[DFT (r2SCAN)] cadmium at the (11-21)[1-100] symmetric tilt grain boundary in hcp titanium, lowest-energy site, one solute atom per 0.74 nm²: d_min(Cd-Ti) at the Cd solute = 2.81 angstrom, site volume of the Cd solute from Voronoi tessellation = 18.0 Å^3
[r2SCAN on HSE06 geometries] β-silicon nitride, N-site vacancy, charge +2, spin 1/2, on the N site with 3 Si at a mean 1.73 Å, about Cs symmetry, nucleus: N with 3 Si at 1.68 to 1.76 Å, 1.68 Å from the atom with the most spin, mean of 2 alike (remark: this charge is never the stable one): CQ(¹⁴N) = -1.87 MHz, spin-up minus spin-down electron count in the atom's Voronoi cell = 0.044 electrons
[transition-state theory on optB88-vdW//r2SCAN+rVV10] clean molybdenum (110) surface, reaction PhNMe2 → C8H10N* + H* (by C-H scission; PhNMe2 = N,N-dimethylaniline), at a gas pressure of 10 Pa, in a 1.12 nm² simulation cell (remark: r2SCAN+rVV10 missed its lab check on sticking probabilities): log10 of the net rate per site in s⁻¹ at 150 °C, for this reaction in the absence of competing ones = 3.4, log10 of the net rate per site in s⁻¹ at 250 °C, for this reaction in the absence of competing ones = 4.3, log10 of the net rate per site in s⁻¹ at 350 °C, for this reaction in the absence of competing ones = 4.3, log10 of the net rate per site in s⁻¹ at 450 °C, for this reaction in the absence of competing ones = 4.3
[HSE06 (relaxed in HSE06)] O at an interstitial site in amorphous In-Ga-Zn oxide (In:Ga:Zn = 1:3:2 at. ratio), site relaxing to a peroxide at q = 0, with O–Ga = 1.87 Å and O–Zn = 2.07 Å on one O, O–In = 2.19 and 2.25 Å on the other (remark: a learned potential made the glass; not checked against measurements, and a related check on crystals missed; one site in one model): charge-state transition level (0/-) under the CBM = 0.84 eV, charge-state transition level (-/2-) under the CBM = 1.79 eV, charge-state transition level (0/2-) referenced to the VBM = 1.52 eV, charge-state transition level (0/-) referenced to the VBM = 1.99 eV, charge-state transition level (-/2-) referenced to the VBM = 1.04 eV
[hybrid DFT (HSE06)] C15 Al2Lu (remark: not checked against measurements): combined area of the spin-up and spin-down Fermi surfaces = 21.2 Å⁻², ⟨vF⟩ = 6.32 ×10⁵ m/s, Fermi-level DOS per atom = 0.454 states/(eV atom)
[ωB97M-V//PBE0-D3(BJ)] gas-phase reaction Ba(OtBu)2 → Ba(OtBu) + OtBu (remark: not checked against measurements): bond dissociation enthalpy at 298 K = 399.1 kJ mol⁻¹, reaction free energy at 298 K and 1 bar = 355 kJ mol⁻¹, reaction free energy at 500 K and 1 bar = 322 kJ mol⁻¹, reaction free energy at 700 K and 1 bar = 288 kJ mol⁻¹
[rev-vdW-DF2] the reaction Ru(CH2CHCHCH2)(PhEt)* → Ru(CH2CHCHCH2)* + PhEt* on Ru(10-15), PhEt: ethylbenzene (remark: this method missed its lab check; the path may rise further; only an estimate, as no saddle converged): reaction barrier measured from the adsorbed reactant = 0.11 eV, saddle-point energy with respect to the gaseous reactant = -4.41 eV
[DFT (r2SCAN)] low-density amorphous structure of InGaZnO4 at 4.75 grams per cubic centimetre, O atom (bonded to 2 Ga and 1 Zn; 3.82 Å from the defect) at interstitial H (charge +1; as a hydroxyl; nearest metals Zn at 2.6 Å, In at 2.6 Å, In at 2.7 Å, Ga at 3.3 Å and Ga at 3.6 Å) (remark: not checked against measurements; a learned potential made the glass; includes a lasting rearrangement of the glass; without the cell's charged background, about 0.2 eV higher per unit of positive charge; with the core hole its sign may differ): initial-state O 1s binding energy relative to the average for oxygen in the defect-free film = 0.35 eV, change in the atom's initial-state O 1s binding energy on introducing the defect = 0.03 eV
[DFT (PBEsol)] Si substituting for Al at the Σ7 (321)[-111] symmetric tilt grain boundary in CsCl-type RuAl, one solute atom per 1.00 nm² (remark: not checked against measurements): Rice-Wang embrittlement energy per solute atom, signed negative for embrittlers and positive for cohesion enhancers, solute at its lowest-energy site on either fracture surface = 0.25 eV
[r2SCAN+rVV10] supported Mo_5 on the bare CoSi2(111) surface terminated by the Si-Co-Si trilayer, lowest-energy geometry found, no chemical reaction with the support (remark: this method missed its lab check; a larger cell may hold a lower, longer shape; rests on an intact structure that is metastable against reacting with the surface): average adatom–adatom binding energy per atom of the cluster, isolated-adatom reference (positive = attractive) = -0.94 eV, detachment energy of one atom to an isolated adatom = -1.64 eV, E/atom above the bulk metal = 0.92 eV, per-atom atomization energy of the supported cluster, to free atoms and the bare surface = 5.06 eV
[r2SCAN+rVV10] bare (101) surface of anatase TiO2, etch step *TiBr + HBr(g) → *TiBr-Br + H (on 1 O) (HBr splitting its H-Br bond; once the site has reacted with 1 HBr), periodic slab with a lateral area of 1.16 nm² (remark: not checked against measurements; other bonds change too; the product isn't quite the equation's): relative energy of the product (separated reactants = 0) = -1.18 eV
[r2SCAN+rVV10 with PBEsol's Born charges and ε∞] rutile TiO2 supercell (8 formula units) with 1 Hf substituting for Ti, pseudomorphic (110) layer on MoO2, SG Cm, ideal rutile axes a ≤ b, monodomain, 0 K, const. strain (remark: this method missed its lab check; for one orientation of the dopants; the cell is polar, so this may be a frozen ferroelectric's response; undoped rutile TiO2 comes out much too soft): min. principal dielectric constant (static) = 30.9, intermediate principal static dielectric constant = 72.8, maximum static dielectric eigenvalue ε_max = 72.8